First-principles data

* AgInTe2 (I-42d), Lu substituting for Ag, 1 in 8: PET-OMAD-S+D3(BJ) (machine-learned potential) substitution energy -0.7 eV
* ordered Ge<sub>0.5</sub>Si<sub>2.5</sub>C (P3m1), N<sub>C</sub> center (next to 4 Si), 1 in every 8 substituted: MACE-MPA-0 (machine-learned potential) substitution energy -0.6 eV
* Al<sub>4</sub>BaMg<sub>8</sub> (I4/mmm), Cd<sub>Mg</sub> center (10-fold site), 1 in every 32 substituted: SevenNet-0 (machine-learned potential) substitution energy -0.2 eV
* CaY<sub>3</sub> (P6<sub>3</sub>/mmc), Ba<sub>Ca</sub> center, 1 in every 6 substituted: rMS-RPBEl (remark: doubtful: it includes the strain energy of another functional's geometry) substitution energy 0.4 eV
* tetragonal CuO<sub>2</sub>Sr, Ir<sub>Sr</sub> center, 1 in every 8 substituted: r2SCAN substitution energy 7.7 eV
* Ti4Ta3NbC8 (P-1), Si substituting for C (site 4 of 4), 1 in 16: r2SCAN+rVV10 (remark: doubtful: it includes the strain energy of another functional's geometry) substitution energy 3.7 eV
* Hf<sub>3</sub>OZr (P1), P<sub>O</sub> center (next to 5 Hf and 1 Zr), 1 in every 6 substituted: MACE-MPA-0 (machine-learned potential) substitution energy 4.4 eV
* Al<sub>4</sub>IrPt<sub>3</sub>Y<sub>2</sub> (P-4m2), Ta<sub>Y</sub> center, 1 in every 8 substituted: r2SCAN substitution energy 3.4 eV
* B<sub>4</sub>UW (Cmmm), Sr<sub>U</sub> center, 1 in every 4 substituted: LDA (remark: doubtful: it includes the strain energy of another functional's geometry) substitution energy 1.6 eV
* 1T-TiS2 (P-3m1), Pd substituting for Ti, 1 in 9: LDA (remark: doubtful: it includes the strain energy of another functional's geometry) substitution energy 4.0 eV
* Al<sub>9</sub>Cu<sub>2</sub>Ni<sub>2</sub>Pt<sub>2</sub> (P-3m1), Sn<sub>Al</sub> center (next to 6 Ni), 1 in every 27 substituted: SevenNet-0 (machine-learned potential) substitution energy 0.9 eV
* PtS<sub>2</sub>Se<sub>2</sub>Ta (P3m1), Nb<sub>Ta</sub> center, 1 in every 4 substituted: MACE-MPA-0 (machine-learned potential) (remark: doubtful: it includes the strain energy of another functional's geometry) substitution energy 0.0 eV
* AgIr<sub>2</sub>Mg<sub>6</sub> (P-3m1), Cd<sub>Mg</sub> center (next to 4 Ir and 10 Mg), 1 in every 24 substituted: PET-OMAD-S (machine-learned potential) substitution energy 0.1 eV
* AgF<sub>6</sub>FeRb<sub>2</sub> (Fm-3m), Mg<sub>Ag</sub> center, 1 in every 4 substituted: mBEEF (remark: not the ground state; doubtful: it includes the strain energy of another functional's geometry) substitution energy -4.7 eV
* MoNb<sub>3</sub>V<sub>8</sub> (P3m1), Ti<sub>Nb</sub> center (next to 4 Nb and 12 V), 1 in every 9 substituted: r2SCAN+D3(BJ)-ATM substitution energy 0.3 eV
* Al<sub>3</sub>Ru<sub>2</sub> (I4/mmm), Ti<sub>Ru</sub> center, 1 in every 10 substituted: SevenNet-0 (machine-learned potential) substitution energy 0.3 eV
* AlCo<sub>4</sub>W (P-3m1), Fe<sub>Co</sub> center (site 2 of 3), 1 in every 24 substituted: PBEsol substitution energy -0.1 eV
* ordered ZnSe<sub>0.8</sub>Te<sub>0.2</sub> (Cm), Fe<sub>Zn</sub> center (next to 3 Se and 1 Te), 1 in every 15 substituted: MACE-MPA-0 (machine-learned potential) substitution energy 1.6 eV
* kagome potassium vanadium antimonide, Ga<sub>Sb</sub> center (6-fold site), 1 in every 15 substituted: r2SCAN+rVV10 (remark: doubtful: it includes the strain energy of another functional's geometry) substitution energy -0.1 eV
* Al<sub>2</sub>CTa<sub>3</sub> (P4<sub>1</sub>32), Hf<sub>Ta</sub> center, 1 in every 12 substituted: PBEsol substitution energy -0.2 eV
* GaAlSb2 (C222), Se substituting for Sb, 1 in 16: r2SCAN (remark: doubtful: the cells may differ in a second way, such as a distortion that only some of them made, so their differences needn't come from the stated change) substitution energy -0.7 eV
* GeTi<sub>3</sub> (I4/mmm), Ga<sub>Ge</sub> center, 1 in every 9 substituted: PBEsol substitution energy 0.3 eV
* rock-salt CaO (Fm-3m), Ge substituting for O, 1 in 27: MACE-MPA-0 (machine-learned potential) substitution energy 9.5 eV
* ordered BeSe<sub>0.25</sub>Te<sub>0.75</sub> (P-4m2), Bi<sub>Te</sub> center (site 1 of 2), 1 in every 24 substituted: PBEsol (remark: doubtful) substitution energy 2.4 eV
* B<sub>2</sub>Fe<sub>5</sub>Si (Fmmm), Pd<sub>Fe</sub> center (4-fold site), 1 in every 20 substituted: r2SCAN (remark: doubtful: it includes the strain energy of another functional's geometry) substitution energy 1.2 eV
* C<sub>4</sub>NbTaTi<sub>2</sub> (P4mm), Hf<sub>Ti</sub> center (site 1 of 2), 1 in every 8 substituted: PET-MAD-S 1.6 (machine-learned potential) substitution energy 0.0 eV
* PdSr<sub>2</sub>Zn<sub>5</sub> (P2<sub>1</sub>/m), Ga<sub>Zn</sub> center (3-fold site), 1 in every 20 substituted: PBEsol substitution energy -0.4 eV
* Hf3Si2 (P4/mbm), Sn substituting for Si, 1 in 12: OFR2 (remark: doubtful: it includes the strain energy of another functional's geometry) substitution energy 1.5 eV
* GaHK (C2/m), Cs<sub>K</sub> center, 1 in every 24 substituted: MACE-MPA-0 (machine-learned potential) substitution energy 0.2 eV
* monoclinic Ba<sub>2</sub>BiO<sub>6</sub>Ta, Mg<sub>Bi</sub> center, 1 in every 4 substituted: r2SCAN+rVV10 substitution energy -2.9 eV
* Bi<sub>3</sub>STe<sub>2</sub> (P-3m1), Cl<sub>Te</sub> center (6-fold site), 1 in every 12 substituted: rVV10 substitution energy -0.8 eV
* K2NaZnF6 (I4/m), Rb substituting for K, 1 in 6: r2SCAN (remark: doubtful) substitution energy 0.0 eV